Computed values

Q: What does RPBE on rescaled r2SCAN geometries give for a single C atom inserted into amorphous Ti42C17N41 (in one cell, at the most stable site, with nearby atoms C 1.41, C 1.45, Ti 2.05, Ti 2.57 Å away, without zero-point energy) (remark: not checked against measurements; the glass itself settled at a site, which makes this unsure; a most stable site has a host atom moved to another place, and a lower one may have been missed; a learned potential made the glass)?
A: The heat of solution per atom at the most favorable site, relative to diamond is 0.07 eV.

Task: estimate the r2SCAN+rVV10//rev-vdW-DF2 result for CH4 on the (101) face of Al/Cu-terminated θ-CuAl2 (remark: the same calculation in rev-vdW-DF2 missed its lab check on binding energies).
Answer: Gibbs free energy change on adsorption (harmonic) at 200 °C and 10 Pa 0.65 eV, Gibbs free energy change on adsorption (harmonic) at 300 °C and 10 Pa 0.80 eV and Gibbs free energy change on adsorption (harmonic) at 400 °C and 10 Pa 0.94 eV

Q: What does DFT (PBEsol) give for perfect face-centred cubic Cu (smallest cell, too small to slip, elongated along the normal to (771) at 0 K without lateral cell relaxation or shear, tensile stress counted positive)?
A: The σ_n at ε = 0% is 0.1 GPa, the σ_n at ε = 3% is 6.5 GPa, the σ_n at ε = 6% is 11.5 GPa, the σ_n at ε = 9% is 15.4 GPa, the σ_n at ε = 12% is 18.1 GPa and the σ_n at ε = 15% is 19.7 GPa.

Task: estimate the RPBE//r2SCAN+rVV10 result for the etch step Cl(g) → Cl (on its neighbour Si), with the surface's C-Si (the named bond) parted (the first reaction of Cl• near the C-Si dimer bond of (*Si)2(*SiCl)CCl; C in place of the reacting Si atom) on Si(100)-(2×1):Cl with one Cl on each dimer atom (periodic surface cell, 1.18 nm² in area) (remark: r2SCAN+rVV10 missed its lab check on barriers; another bond may react more easily; semilocal DFT tends to lower or remove radicals' barriers; the etchant has already bound at the start; the saddle may be that of another motion).
Answer: forward barrier measured from an intermediate 0.57 eV